rhombohedral Ba4O3 (#166), Sr replacing Ba (3-fold site), 1-in-16 replacement
functional: GGA-PBEsol
average DOS within approximately ±0.4 eV of the Fermi level: 0.399 states/eV per atom

monoclinic Ba2S6SnSr3 (#5)
functional: PET-MAD-S 1.6 (machine-learned potential)
mean atomic volume: 29.1 Å3/atom

orthorhombic B4C2Rh4UY (#65)
functional: HSE06 hybrid DFT
average DOS within approximately ±0.4 eV of the Fermi level: 0.173 states/eV per atom
near-E_F spin polarization: 9.47 %
largest on-site spin moment: 1.946 μB

rhombohedral F3Sc (#167), neutral native F interstitial, 32-site supercell
functional: HSE06 hybrid DFT
computed widest DOS gap near the Fermi level E_F: 4.855 eV
computed electronic gap between occupied and empty levels: 3.503 eV
net spin magnetization integrated over the cell: 1 μB
largest on-site spin moment: 0.472 μB